Calculated properties

silver bismuth sulfide (space group R-3m, no. 166), (11-20)-oriented surface, d_slab = 4.1 Å by PBE (remark: doubtful: it includes the strain energy of another functional's geometry) -> surface energy γ 0.19 J/m2
AsBaFZn (space group P4/nmm, no. 129), (100)-oriented surface, d_slab = 4.2 Å by PBEsol -> surface energy γ 0.63 J/m2
fluorite-type titanium hydride, (111)-oriented surface, d_slab = 5.1 Å by PBEsol (remark: doubtful: it includes the strain energy of another functional's geometry) -> surface energy γ 1.57 J/m2
Pt2GeSi (space group P21/m), (010) surface, 7.4 Å film by PBE -> surface energy γ 1.22 J/m2
perovskite NaSbO3 (space group Pnma), (100) surface, 8.2 Å film by r2SCAN -> surface energy γ 1.48 J/m2
As2CdRbY (space group Cmc2_1, no. 36), (010)-oriented surface, d_slab = 7.5 Å by PBEsol -> surface energy γ 0.90 J/m2
tetragonal silver indium sulfide, (110)-oriented surface, d_slab = 6.3 Å by PBE -> surface energy γ 0.34 J/m2
CaGa2 (space group P63/mmc), (10-10) surface, 11.7 Å film by LDA (remark: doubtful: the cells may differ in a second way, such as a distortion that only some of them made, so their differences needn't come from the stated change) -> surface energy γ 1.50 J/m2
GaInO3 (space group R-3, no. 148), (0001)-oriented surface, d_slab = 14.3 Å by WC (remark: doubtful: it includes the strain energy of another functional's geometry) -> surface energy γ 1.20 J/m2
Hf2IMgN3 (space group P4/mmm, no. 123), (110)-oriented surface, d_slab = 11.2 Å by MACE-MPA-0 (machine-learned potential) -> surface energy γ 0.54 J/m2
InGa4AlN6 (space group Cm), (010) surface, 14.7 Å film by r2SCAN+D3(BJ)-ATM -> surface energy γ 2.01 J/m2
CrPtTe2 (space group P-3m1, no. 164), (11-20)-oriented surface, d_slab = 6.2 Å by WC (remark: doubtful: it includes the strain energy of another functional's geometry) -> surface energy γ 0.63 J/m2